Simulation summary

Compound & Symmetry & Method & Single-layer electron affinity [eV] & Layer thickness between outermost atomic planes [Å] & Layer-to-layer distance in the crystal [Å] & Shortest interatomic distance between layers [Å] \\
\hline
AgSbI & P-1 & r²SCAN+rVV10 & 4.86 & 4.07 & 6.21 & 3.92 \\